DFT results

SnGeO4 [Pmmm], (100) surface, 7.6 Å film by MACE-MPA-0+D3(BJ) (machine-learned potential) -> surface formation energy 1.92 J/m^2